Simulation summary

Sb-doped InGaZnO4 (R3m, 11.1% of Zn sites substituted, 1.4×10²¹ cm⁻³) (crystal with Ga and Zn in separate layers, periodic array of neutral dopants, at the undoped r2SCAN lattice, site symmetry m) was studied in r2SCAN (remark: not checked against measurements; the cell's shape limits the site symmetry), where its average bond length around Sb equals 2.133 angstrom, its minimum nearest-neighbor bond length d_min of Sb equals 2.058 angstrom, its longest Sb nearest-neighbor bond length equals 2.173 angstrom, its Sb off-centering distance equals 0.29 angstrom and its average nearest-neighbor distance of the replaced atom in the undoped crystal equals 1.987 angstrom.
Within optB88-vdW//r2SCAN+rVV10, the reaction O-H* + Hf(OtBu)4 → O-Hf(OtBu)3* + tBuOH (Hf(OtBu)4 = tetrakis(tert-butoxo)hafnium) at a full inhibitor layer of butylphosphonic acid (bound by BuPO3H2 + OH* → PC4H10O3* + H2O; 3.3 per nm²), less one molecule per cell, on a-HfO2 slab with 6.7 surface OH per nm² (1.19 nm² cell) (remark: not checked against measurements; a surface atom is drawn up, over an unknown barrier; an unconfirmed saddle; crowded by its periodic images; one patch of a glass that a learned potential made) is found to have an Ea from the adsorbed state of 0.93 eV.
A vacant C site in 3C-silicon carbide [#216] (3C polytype, charge +1, spin 1/2, about Cs symmetry, nucleus: Si with 3 C at 1.86 to 1.90 Å, 3.22 Å from the atom with the most spin, mean of 2 alike) was studied in r2SCAN on HSE06 geometries (remark: the isotropic part lacks core polarization), where its ²⁹Si a_iso equals -137 MHz and its ²⁹Si anisotropic hyperfine parameter b (with A∥ = a + 2b) equals -17.3 MHz.
Within HSE06 on r2SCAN+rVV10 geometries, Pca2_1 HfO2:(Al,Gd) with 3.12% Al and 3.12% Gd on the cation sublattice and 1.56% charge-compensating V_O on the O sublattice (stress-free, one quasi-random Hf30AlGdO63 cell, uniform polarization reversal with oxygen crossing the cation planes, through Pbcm) (remark: 4f levels left out) is found to have a calculated band gap (at the transition state) of 5.24 eV.
the elementary step H2* → 2H* on Ru(0001) in the presence of 1.9 acac* per nm² (1.59 nm² cell, acac: acetylacetonate) was studied in optB88-vdW//rev-vdW-DF2 (remark: the same calculation in rev-vdW-DF2 missed its lab check on clean surfaces' barriers), where its reverse Ea relative to isolated adsorbed products equals 0.78 eV and its apparent activation energy relative to the gas-phase reactant equals -0.27 eV.
The reaction H2(g) + CH3* → H* + CH4(g) (exchange with a surface group; the molecule's H atom bonds to the surface group's C atom, and the rest of the molecule stays on the surface) at a surface Ga atom on otherwise uncovered (10-10) surface of GaN (a neighbouring N bears H, 1.32 nm² cell) was studied in r2SCAN+rVV10 (remark: not checked against measurements), where its activation barrier from the adsorbed state equals 1.09 eV, its ΔE‡ measured from the infinitely separated reactants equals 0.93 eV, its reverse barrier from the adsorbed products equals 0.89 eV and its effective energy barrier including the desorption step (largest climb from any state to any later state) equals 1.09 eV.
The etch step (*Si)2(*SiH)Ge(OH) + H2O(g) → (*Si)(*SiH)Ge(OH)2 + *SiH (H2O breaking the Ge-Si back bond) on H-terminated Si0.5Ge0.5(100)-(2×1) with one H per dimer atom (at the Ge that starts bonded to O at 1.81, Si at 2.40, Si at 2.42 and Si at 2.46 Å, whose 2.42 Å bond breaks, 1.22 nm² cell) was studied in HSE06-D3(BJ)//r2SCAN+rVV10 (remark: its k-points omit Γ, so the gap may be too wide; one random arrangement of the alloy), where its calculated band gap of the thin slab before the reaction step, including surface states equals 2.05 eV, its slab HOMO energy vs. vacuum before the reaction step equals -5.31 eV, its LUMO level of the slab before the etch step (E_vac = 0) equals -3.26 eV, its calculated thin-slab band gap including surface states at the transition state equals 1.92 eV and its calculated Eg of the thin slab with adsorbed products, surface states included equals 2.16 eV.
the aqueous cleavage of the Ge-H bond of GeH(GeH3)2-H (a cluster model of germanium) by OH⁻ (6 further explicit waters, etchant at 1 mol/L, direct path with no adduct) was studied in ωB97M-V/SMD//B3LYP-D4 (remark: this method missed its lab check), where its G_rel of the reactant complex (RC) at 25 °C, with the infinitely separated reactants set to zero equals 29.0 kJ/mol, its Gibbs free energy of the intermediate (bond cleaved, new group on the central atom) relative to the separated reactants at 25 °C equals 113.0 kJ/mol, its TS2 free energy referenced to the free reactants (H-transfer step, T = 25 °C) equals 117.0 kJ/mol and its relative Gibbs energy of the post-reaction complex (25 °C, separated reactants as zero) equals 24.4 kJ/mol.
Y4PdGa12 [#229] (r2SCAN structure) was studied in PBEsol + Boltzmann transport with a constant mean free path (remark: the same calculation in r2SCAN missed its lab check), where its ordinary Hall coefficient R0 in the weak-field limit at 295 K (negative for electron-like carriers) equals 8.97 ×10⁻¹⁰ m³/C.
Within r2SCAN, a Ga atom (bonded to 4 O; 3.71 Å from the defect) at interstitial H (charge -1; as H on metal; nearest metals In at 1.8 Å, Ga at 2.7 Å, In at 2.9 Å, Ga at 3.3 Å and Ga at 3.7 Å) in In-Ga-Zn oxide (amorphous, 2:2:1 metal atomic ratio) (remark: not checked against measurements; a learned potential made the glass; usually not the lowest form at this charge; includes a lasting rearrangement of the glass; without the cell's charged background, about 0.2 eV higher per unit of positive charge; with the core hole its sign may differ) is found to have an initial-state Ga 1s core-level binding energy shift relative to the Ga average in the defect-free film of -0.04 eV and a Ga 1s BE shift (initial state only, same atom, defective minus pristine) of 0.00 eV.
Within PBEsol, the band of the O-H stretch of OH bonded to Ta (3 modes per cell) on a-Ta2O5 with 4.7 surface OH sites per nm² (1.3 nm² cell) (remark: such values missed their lab check in r2SCAN+rVV10; one small patch, and a learned potential made the glass) is found to have a harmonic band position averaged over modes with intensities as weights of 3735 cm^-1.
The reaction N-H* + Ru(EtCp)(NC4H4) → N-Ru(EtCp)* + pyrrole (Ru(EtCp)(NC4H4) = (ethylcyclopentadienyl)(pyrrolyl)ruthenium) at a full inhibitor layer of acetylacetone (enol) (bound by Hacac + NH2* → C5H7O2* + NH3; 3.4 per nm²), less one molecule per cell, on a-Si3N4 slab terminated by NH2 (4.3 nm⁻²) and NH (4.3 nm⁻²) (1.16 nm² cell, gas at 10 Pa) was studied in transition-state theory on r2SCAN+rVV10 (remark: not checked against measurements; its edge-sharing tetrahedra may be unusually reactive; one patch of a glass that a learned potential made; the slab has a lower form; with estimated vibrations), where its Arrhenius activation energy Ea with the adsorbed state as initial state, T = 250 °C equals 2.45 eV, its log10 of the attempt frequency for reaction from the adsorbed state in s⁻¹ at 250 °C equals 12.2, its log k (base 10, k in s⁻¹) for the surface reaction from the adsorbed state at 250 °C equals -11.4, its base-10 logarithm of the reverse rate coefficient in s⁻¹ at 250 °C equals 9.8, its Arrhenius activation energy for desorption of the gaseous product at 250 °C equals 0.70 eV and its log10 of the attempt frequency for desorption of the volatile product in s⁻¹ at 250 °C equals 18.7.